Calculated properties

CCSD(T)//ωB97X-D3(BJ) predicts that the gas-phase dissociative ionization e⁻ + EtCOMe → CH3CHC(O)CH3⁺ (rearranged) + H + 2 e⁻ (parent molecule: 2-butanone) has a thermochemical threshold energy at 0 K of 10.84 eV. HSE06 on r²SCAN geometries gives an O atom (bonded to 1 Ga and 2 Zn; 3.46 Å from the defect) at interstitial H (charge +1; as a hydroxyl; nearest metals Zn at 2.3 Å, Ga at 2.4 Å, Ga at 2.7 Å, Zn at 2.9 Å and Zn at 3.1 Å) in amorphous In-Ga-Zn oxide (In:Ga:Zn = 1:1:2) (remark: such values missed their lab check; a learned potential made the glass; includes a lasting rearrangement of the glass; the sign means little, as η is near 1) a quadrupole coupling C_Q of ¹⁷O of -3.35 MHz. HSE06 predicts that a regular C-C bond with added O near the interface of SiO2 on the polar faces of 4H-SiC (model 4) (1.1 Å into the 4H-SiC from its (0001) silicon-face interface with SiO2 (interface 1)) (remark: one site in one model; the defect moves or rebonds away from this site; the passivant doesn't stay bonded at the defect; includes a wider rearrangement of the stack; not checked against measurements) has a binding energy (positive if bound) relative to a free O atom (charge +2 before and after) of 5.62 eV, a binding energy (positive if bound) relative to a free O atom (charge +1 before and after) of 5.69 eV and a binding energy (positive if bound) relative to a free O atom (Fermi level at the VBM of 4H-SiC) of 5.62 eV. ωB97M-V//ωB97X-D3(BJ) gives the appearance of O⁺ from gaseous IrOI under electron impact (co-products: IrI + 2 e⁻) (remark: not checked against measurements; a ground state's spin is unsure; spin-contaminated) a thermochemical threshold energy at 0 K of 18.38 eV. r2SCAN predicts that cubic elemental silicon (Fd-3m, #227) (tensile loading in the [221] direction, uniaxial stress state) has a distance between the Si-Si neighbours that the load stretches most (at 27.5% tensile strain) of 3.069 Å. r2SCAN gives 1L α-In2Se3 (under -2% biaxial strain, homogeneous polarization switching with fixed lattice constants) (remark: not checked against measurements) a switching barrier of 35.71 meV per 5-atom cell. RPBE//rev-vdW-DF2 gives CH3N(CH)CCHN(CH2)CH2* -> CH3N(C)CCHN(CH2)CH2* + H* on δ-Ni2Si(100) with Ni termination, in the b < a < c setting an activation barrier from the adsorbed reactant of 0.99 eV. r²SCAN+rVV10 gives Cl2 adsorbed on α-cristobalite SiO2(101) with 4.9 Si-CH3 per nm² (coverage 0.61 per nm², intact) (remark: at best metastable, as a reacted form is lower in r2SCAN+rVV10) a net Bader charge on the adsorbate of -0.03 e and a vacuum level shift on adsorption of 0.11 eV. RPBE//rev-vdW-DF2 predicts that cyclo[C(CCH)CCHCHCH] adsorbed on Al/Ni-terminated NiAl(110) (remark: the same calculation in rev-vdW-DF2 missed its lab check) has a formation energy (against CH4(g) and H2(g)) of 11.13 eV. HSE06 gives V_O + 2 F near the a-SiO2/a-InGaZnO4 interface (0.8 Å into the a-InGaZnO4 from interface 1) (remark: one site in one model; a lower structure may be missing; includes a wider rearrangement of the stack; not checked against measurements) a binding energy (positive if bound) relative to 2 free F atoms (charge +2 before and after) of 6.37 eV and a binding energy (positive if bound) relative to 2 free F atoms (Fermi level at the VBM of amorphous InGaZnO4) of 6.37 eV. r²SCAN+rVV10 gives a surface O atom (bonded to 3 Al, and to Hf of the adsorbate; 0.1 Å below the adsorbate-free surface's top heavy atom; one of 3 alike) beside the adsorbed product of the step Hf(NEtMe)4 → Hf(NEtMe)3* + NEtMe* on bare α-Al2O3(0001) (coverage 0.73 per nm²) (remark: the product may have lower forms) a shortest bond length O-Al of 1.79 Å, a longest bond length O-Al of 1.99 Å and a bond length O-Hf (to the adsorbate) of 2.28 Å. r2SCAN predicts that an O atom (bonded to 1 Ga and 3 Zn; 3.20 Å from the defect) at an O vacancy (charge 0; the missing O was bonded to 1 Ga and 2 Zn; nearest metals Zn at 1.4 Å, Zn at 1.6 Å, Ga at 1.6 Å, Zn at 3.5 Å and Ga at 3.6 Å) in amorphous InGaZnO4 of low density (5.24 g/cm³) (remark: such values missed their lab check; a learned potential made the glass) has a quadrupole coupling C_Q of ¹⁷O of -1.86 MHz and a field-gradient asymmetry η of 0.89. PBE0-D3(BJ) on r²SCAN+rVV10 geometries predicts that the reaction Si-O + H2O → Si-OH + H-O of one molecule with one Si-O bond in amorphous Si2N2O (at one 1.67 Å bond picked for a low product, with the attacked Si bonded to 2 O and 2 N, and the leaving O to 2 Si at an angle of 89° to the bond) (remark: a learned potential made the glass; the highest of 2 saddles) has a computed gap of the cell at Γ (at the transition state) of 4.95 eV. PBE0-D3(BJ)/SMD//B3LYP-D4 gives the aqueous reaction HF + GeH(GeH3)3 → GeF(GeH3)3 + H2 (undissociated molecules at 1 mol/L in pure water, no explicit solvent) (remark: checked against only a few measurements; the continuum hydrates HF too weakly) a Gibbs energy of reaction at 25 °C of -15.7 kJ/mol. harmonic transition-state theory on rev-vdW-DF2 gives the reaction SiHN(CH3)2* → N(CH3)2* + SiH* on Si-terminated tetragonal WSi2(112) (remark: this method missed its lab check on barriers) a log10 of the backward rate constant in s⁻¹ (300 °C, per site at unit coverages) of 11.0. PBEsol + harmonic transition-state theory on rescaled r²SCAN geometries and vibrations predicts that Ar migration by the interstitial mechanism in Cu (Fm-3m) (at rest Ar takes a site of Cu and pushes that atom out) (remark: not checked against measurements; the small cell strains the interstitial, raising its energy; the small cell strains the saddle, raising its energy; most of the impurity would be trapped at vacancies, so a measured diffusivity would be lower; reaching this path from the most stable site may cost more) has a log10 of the diffusivity in m²/s (100 °C) of -12.0, a log10 of the diffusivity in m²/s (400 °C) of -10.2, a log10 of the diffusivity in m²/s (800 °C) of -9.2, an activation energy of diffusion (Arrhenius slope at 400 °C) of 0.32 eV and a log10 of the diffusion prefactor D0 in m²/s (400 °C) of -7.8.